Ba$_2$O$_6$TcZr [Fm$\bar{3}$m]
functional: r2SCAN
average Bader volume of Ba: 21.6 Å^3
average Bader volume of Zr: 9.9 Å^3
average Bader volume of Tc: 10.4 Å^3
average Bader volume of O: 12.7 Å^3

AtBiCl$_4$ [C2/c]
functional: r2SCAN+rVV10
average Bader volume of Bi: 20.4 Å^3
average Bader volume of At: 48.5 Å^3
average Bader volume of Cl: 32.8 Å^3

IrSn$_6$Y$_2$ [Cmmm]
functional: r2SCAN
average Bader volume of Y: 17.4 Å^3
average Bader volume of Ir: 23.7 Å^3
average Bader volume of Sn: 27.7 Å^3

As$_6$La$_3$Zn$_2$ [C2/m]
functional: r2SCAN
average Bader volume of La: 21.6 Å^3
average Bader volume of Zn: 15.0 Å^3
average Bader volume of As: 27.0 Å^3